DFT results

crystal, system, theory, remark, excess normal force per unit width per face along the 5.18 Å cell edge (positive in tension) [N/m], excess in-plane normal force per unit width per face perpendicular to the 5.18 Å cell edge (positive in tension) [N/m], magnitude of the excess shear stress per face along the 5.18 Å cell edge [N/m]
a free-standing (101) film of 3 cation layers cut from monoclinic (P21/c) HfO2, bare, r2SCAN+rVV10, "not checked against measurements; the film left that phase as it relaxed, and what it became depends on the search", 1.44, 0.75, 0.01
Pbcn ZrO2 (100) slab in vacuum (4 cation layers), "hkl relative to a 5.0 Å × 5.6 Å × 5.2 Å cell, unpassivated", r2SCAN+rVV10, "not checked against measurements; the Pbcn crystal isn't quite a minimum; the film left that phase as it relaxed, and what it became depends on the search", 1.69, 7.65, 0.00